Simulation summary

PdSe [P63/mmc, hexagonal]
functional: DFT (r2SCAN)
remark: doubtful: it includes the strain energy of another functional's geometry
relative total energy (P42/m phase taken as zero): 94.13 meV per atom